{"formula": "4H-SiC", "sg": "P6_3mc, #186", "case": "point defect V_{C}, 4H polytype, charge +1, spin 1/2, on the quasi-cubic site of C, about Cs symmetry, nucleus: C with 4 Si at 1.85 to 1.90 Å, 1.85 Å from the atom with the most spin, mean of 2 alike", "xc": "DD-PBE0 on HSE06 geometries", "carbon-13 contact hyperfine coupling [MHz]": 21.7, "dipolar ¹³C hyperfine coupling constant T (A∥ = a_iso + 2T) [MHz]": 3.20, "Voronoi spin population of the atom [electrons]": 0.034}